Calculated properties

compound	symmetry	system	functional	remark	result
Ag_2 cluster on α-cristobalite SiO2(101) with 4.9 single silanols per nm²	-	putative global minimum, unreacted with the surface	HSE06+D3(BJ)//r2SCAN+rVV10	the same calculation in r2SCAN+rVV10 missed its lab check	cluster binding energy per atom vs. separated adatoms on the surface (positive = bound) 0.92 eV; ΔE for detaching one adatom to infinite separation on the surface 1.85 eV; per-atom atomization energy of the supported cluster, to free atoms and the bare surface 1.22 eV
gaseous AlH(OSiMe3)⁺	-	singlet, rearranged, cation of: hydrido(trimethylsiloxo)aluminium	ωB97X-D3(BJ)	-	Hirshfeld charge on Al 0.79 e
antipolar orthorhombic (Pbca) ZrO2 with Y on 6.25% of the cation sites and compensating vacancies on 1.56% of the O sites, with the dopants filling adjacent cation planes in turn, normal to the polar phase's c axis	-	unstrained Zr30Y2O63 supercell	r2SCAN+rVV10	not checked against measurements	energy relative to the polar orthorhombic Pca2_1 phase -11.7 meV per formula unit
bare W(110) surface	-	surface W atom (bonded to 10 W, and to O and C of the adsorbate; 0.1 Å above the adsorbate-free surface's top heavy atom) beside intact adsorbed CO, adsorbed at a surface density of 0.88 × 10¹⁴ per cm²	PBEsol ΔSCF on r2SCAN+rVV10 geometries	its lab check passed, but had no case like this	W 4f7/2 XPS peak position on a Fermi-referenced binding-energy scale calibrated with one measured line 31.41 eV; ΔE_B(W 4f7/2) relative to the substrate line 0.02 eV
amorphous Al2O3 surface with an OH density of 7.2 nm⁻²	-	reaction [C5H7O2]* + Ru(EtCp)2 → EtCp* + [C5H7O2]Ru(EtCp)* (Ru(EtCp)2 = bis(ethylcyclopentadienyl)ruthenium) at a full inhibitor layer of acetylacetone (enol) (bound by Hacac + OH* → C5H7O2* + H2O; 3.6 per nm²), 1.11 nm² periodic slab, gas held at 10 Pa	transition-state theory on HSE06-D3(BJ)//r2SCAN+rVV10	not checked against measurements; a surface atom is drawn up, over an unknown barrier; from a constrained structure, not a true saddle; one patch of a glass that a learned potential made; the slab has a lower form; with estimated vibrations	log10 of the reaction probability at 250 °C -42.4
HfO2 (hafnia)	#29	Ru at an interstitial site	hybrid DFT (HSE06)	a lower state may be missing; less sure for a partly filled d or f shell; the host's gap may be too narrow; this method missed its lab check	trap level E_t − E_v (4+/3+) 0.80 eV; trap depth E_c − E_t (4+/3+) 5.27 eV; trap level E_t − E_v (3+/2+) 1.75 eV; trap depth E_c − E_t (3+/2+) 4.32 eV; trap level E_t − E_v (0/2-) 4.86 eV; trap depth E_c − E_t (0/2-) 1.22 eV
amorphous In-Ga-Zn oxide (In:Ga:Zn = 1:3:6)	-	O atom (of a hydroxyl; neighbours Ga at 1.85 Å (which has 5 O), Ga at 2.04 Å (5 O); H at 0.982 Å; 0.98 Å from the defect) at interstitial H (charge +1; as a hydroxyl; nearest metals Zn at 2.4 Å, Ga at 2.4 Å, Ga at 2.5 Å, Ga at 2.5 Å and Zn at 2.6 Å), 1 eV broadening, energy scale calibrated to ZnO's measured peak	r2SCAN with half a core hole	not checked against measurements; a learned potential made the glass; includes a lasting rearrangement of the glass	O K-edge XAS peak cross-section (1st of 2 peaks) 0.73 Mb; peak absorption cross section at the oxygen K edge (2nd peak out of 2) 1.80 Mb
aqueous conversion of [Cu(C4H4NO2)(H2O)4]⁺ (square pyramidal, doublet, ligand bound by 1 amide N) to [Cu(C4H4NO2)(H2O)5]⁺ (octahedral, doublet, ligand bound by 1 amide N)	-	balanced by liquid water; ligand, in any protonation state: succinimidate	r2SCAN-D4/SMD//B3LYP-D4 with no outer waters	not checked against measurements	ΔG° at 25 °C 3.5 kJ mol⁻¹